Simulation summary

compound; symmetry; functional; result
Mg3SnBr8; No. 166; r2SCAN + SOC; "hole-band spin splitting 0.00 meV; valence-band linear Rashba/Dresselhaus spin-splitting coefficient 0.00 eV Å; conduction-band spin splitting 0.00 meV; k-linear conduction-band spin-splitting coefficient 0.00 eV Å"
CsKO; No. 160; r2SCAN + SOC; "hole-band spin splitting 28 meV; conduction-band spin splitting 0.00 meV; k-linear conduction-band spin-splitting coefficient 0.15 eV Å"
C4H16CoN11O3; No. 15; r2SCAN + SOC; "hole-band spin splitting 0.00 meV; valence-band linear Rashba/Dresselhaus spin-splitting coefficient 0.00 eV Å; conduction-band spin splitting 0.00 meV; k-linear conduction-band spin-splitting coefficient 0.00 eV Å"
RbAgGa2Cl8; No. 147; r2SCAN + SOC; "hole-band spin splitting 0.00 meV; valence-band linear Rashba/Dresselhaus spin-splitting coefficient 0.00 eV Å; conduction-band spin splitting 0.00 meV; k-linear conduction-band spin-splitting coefficient 0.00 eV Å"
Na4Ag2SbP; No. 38; r2SCAN + SOC; "hole-band spin splitting 0.00 meV; conduction-band spin splitting 15 meV; k-linear conduction-band spin-splitting coefficient 0.27 eV Å"
KNaI2; R-3m; r2SCAN + SOC; "hole-band spin splitting 0.00 meV; valence-band linear Rashba/Dresselhaus spin-splitting coefficient 0.00 eV Å; conduction-band spin splitting 0.00 meV; k-linear conduction-band spin-splitting coefficient 0.00 eV Å"
KScGe2O6; No. 15; r2SCAN + SOC; "hole-band spin splitting 0.00 meV; valence-band linear Rashba/Dresselhaus spin-splitting coefficient 0.00 eV Å; conduction-band spin splitting 0.00 meV; k-linear conduction-band spin-splitting coefficient 0.00 eV Å"
C17H17ClIN3O; No. 9; r2SCAN + SOC; "hole-band spin splitting 22 meV; valence-band linear Rashba/Dresselhaus spin-splitting coefficient 0.11 eV Å; conduction-band spin splitting 0.00 meV"